Task: estimate the GGA-PBEsol result for Li₈Sb₂Te (I4/mmm, tetragonal).
Answer: mean atomic volume 18.6 A^3/atom

Task: estimate the r²SCAN result for Sn₂Cs₄S₅ (Cm, monoclinic).
Answer: mean atomic volume 39.5 A^3/atom

Task: estimate the r²SCAN result for NiFe₇N₂ (Fm3̄m, cubic).
Answer: mean atomic volume 10.8 A^3/atom

Q: What does r2SCAN+rVV10 give for Ac2ThSnSe3 (Cc)?
A: The mean atomic volume is 29.4 A^3/atom.